Calculated properties

We ran DD-RSH-CAM on SeO2Cl2 (Fdd2) (P = 2 GPa) and found that its calculated smallest valence-to-conduction band gap at the same k-point is 5.730 eV.
We ran HSE on CaInSn (P63/mmc) (at 2 GPa) and found that its V/N is 25.8 A^3/atom.